Within PBE+D3, hexagonal gallium nitride (GaN) (P6₃/mmc) is found to have an energy difference ΔE with respect to the wurtzite phase of 588.5 meV atom⁻¹.